{"formula": "TiMoN", "sg": "P4/nmm", "xc": "GGA-PBEsol", "density of states within about 0.4 eV of the Fermi level [states/eV per atom]": 0.552}
{"formula": "TiMnGa2", "sg": "P4/mmm", "xc": "optB88-vdW", "density of states within about 0.4 eV of the Fermi level [states/eV per atom]": 0.665, "spin polarisation near the Fermi level [%]": -4.61, "largest spin moment on one atom [μB]": 2.351}
{"formula": "AlGePt2", "sg": "Pmc21", "xc": "HSE", "density of states within about 0.4 eV of the Fermi level [states/eV per atom]": 0.172, "highest zone-centre vibration of the computed cell [cm⁻¹]": 358.5}
{"formula": "ordered Ti3Mo0.5W0.5Co2", "sg": "I4/mmm", "xc": "GGA-PBEsol", "density of states within about 0.4 eV of the Fermi level [states/eV per atom]": 0.937}